Simulation summary

Formula	System	Theory	Remark	Mixing energy relative to isostructural MoS2 and TaS2 sheets [meV atom⁻¹]
Ta3MoS8	2D sheet	LDA	doubtful: it includes the strain energy of another functional's geometry	14.06